Computed values

tetragonal Co₂PdPt₄ (I4mm, tetragonal), at the lattice parameters of Co₂PdNi₄
functional: HSE06 hybrid DFT
net magnetization: 0.8 μB per atom

TiW2CrN4 (P-6m2)
functional: DFT (PBEsol)
remark: doubtful
net magnetization: 0.1 μB per atom

MnBr2 (C2/m)
functional: PBEsol+SOC
net magnetization: 0.0 μB per atom

cubic MnIr₂Sn (Fm-3m, cubic), at the lattice parameters of MnIr₂Ga
functional: WC
net magnetization: 1.2 μB per atom

trigonal Mn₅W₄ (P-3m1, trigonal)
functional: MS-PBEl
net magnetization: 0.2 μB per atom

tetragonal Pt₄NiHg (P4/mmm, tetragonal), at the lattice parameters of Pt₄NiZn
functional: AM05+SOC
net magnetization: 0.1 μB per atom

monoclinic Pt₂NiAgCo₈ (P2/m, monoclinic), uniaxially strained by +2% along [010], zero transverse strain
functional: HSE06 hybrid DFT
net magnetization: 1.5 μB per atom

rhombohedral CoAgRu₅ (R3m, rhombohedral)
functional: DFT (PBEsol)
net magnetization: 0.2 μB per atom